Calculated properties

rev-vdW-DF2 gives W(NtBu)2(NMe2)2 adsorbed on Mo(110), with half a layer of O in threefold hollows (2×1) (molecularly adsorbed at 0.55 per nm²) a length of the shortest adsorbate-to-surface W-O bond of 2.25 angstrom.
vdW-DF2 gives WF₆ on Ru(0001) precovered with 0.25 ML O in hcp sites, (2×2) cell (molecularly adsorbed at 0.99 per nm²) (remark: partly dissociated, with a bond stretched by over 18%; a bond of the surface opens) a length of the shortest adsorbate-to-surface W-O bond of 1.82 angstrom.
r2SCAN+rVV10 gives WF₆ on the OH/H-terminated Si₀.₅Ge₀.₅(100) surface (OH on each dimer's Si, H on its Ge, on alternate sides of the row) (molecularly adsorbed at 0.82 per nm²) (remark: one random arrangement of the alloy) a length of the shortest adsorbate-to-surface W-O bond of 2.21 angstrom, a d_min(H···F) for O-H···F hydrogen bonds donated by the surface of 2.02 angstrom and a largest change in W–F bond distance upon adsorption of 0.046 angstrom.
r2SCAN+rVV10 gives adsorption system of WOCl₄ on hydroxylated Al₂O₃(0001) (α phase), 15.3 bridging OH nm^-2 (molecularly adsorbed at 0.73 per nm²) (remark: a bond of the surface opens) a length of the shortest adsorbate-to-surface W-O bond of 2.01 angstrom, a closest H···O hydrogen-bonding contact, surface O-H as donor of 1.86 angstrom, a largest change in W–Cl bond distance upon adsorption of 0.175 angstrom and a largest change in W–O bond distance upon adsorption of 0.030 angstrom.